{"compound": "GaSmSb2", "space_group": "C222_1", "method": "GGA-PBEsol", "energy to lift an f electron into the empty bands, in the Hubbard-I limit [eV]": 6.1}
{"compound": "Al2IrEu", "space_group": "Cmcm", "method": "GGA-PBEsol", "energy to lift an f electron into the empty bands, in the Hubbard-I limit [eV]": 0.3}
{"compound": "Ti2EuNaO6", "space_group": "P1", "method": "GGA-PBEsol", "energy to lift an f electron into the empty bands, in the Hubbard-I limit [eV]": 8.0}
{"compound": "Al4Au3U", "space_group": "P4/mmm", "method": "GGA-PBEsol", "energy to lift an f electron into the empty bands, in the Hubbard-I limit [eV]": 0.3}
{"compound": "DyLiTe2", "space_group": "P2/m", "method": "GGA-PBEsol", "energy to lift an f electron into the empty bands, in the Hubbard-I limit [eV]": 5.3}
{"compound": "CeRu4Sb12", "space_group": "Im-3", "method": "GGA-PBEsol", "energy to lift an f electron into the empty bands, in the Hubbard-I limit [eV]": 2.7}
{"compound": "NbEuNaRbO5", "space_group": "P4/nmm", "method": "GGA-PBEsol", "energy to lift an f electron into the empty bands, in the Hubbard-I limit [eV]": 8.4}
{"compound": "Ga6Np", "space_group": "P4/nbm", "method": "GGA-PBEsol", "energy to lift an f electron into the empty bands, in the Hubbard-I limit [eV]": 1.2}
{"compound": "EuO2H2I", "space_group": "P2_1/m", "method": "GGA-PBEsol", "energy to lift an f electron into the empty bands, in the Hubbard-I limit [eV]": 8.6}
{"compound": "BiSmPo", "space_group": "P4/nmm", "method": "GGA-PBEsol", "energy to lift an f electron into the empty bands, in the Hubbard-I limit [eV]": 6.4}
{"compound": "SmBi", "space_group": "Fm-3m", "method": "GGA-PBEsol", "energy to lift an f electron into the empty bands, in the Hubbard-I limit [eV]": 6.4}
{"compound": "GdLuFe4", "space_group": "R-3m", "method": "GGA-PBEsol", "energy to lift an f electron into the empty bands, in the Hubbard-I limit [eV]": 6.8}